HSE06 predicts that HfNF (P21/c) has a calculated band gap of 3.7 eV.
G0W0 with spin-orbit coupling predicts that TlIBr2 (R-3m) has a calculated band gap of 3.1 eV.
r2SCAN predicts that Rh2YB2C (I4/mmm) has a calculated band gap of 0.0 eV.
r²SCANh predicts that NaAu3O4 (P21/c) has a calculated band gap of 1.1 eV.